DFT results

Calculations on polar orthorhombic (Pca21) HfO2 with Si on 6.25% of the cation sites ((111) film at -1% biaxial strain, one quasi-random Hf30Si2O64 cell, uniform polarization reversal with oxygen crossing the cation planes, through Pbcm) with LDA (remark: not checked against measurements) yield a polarization reversal barrier of 156.0 meV per formula unit, an energy of the switched state relative to the initial state, with the dopant sites unchanged of -8.0 meV per formula unit and a switched charge density along c divided by two (Ps) of 80.4 μC cm⁻².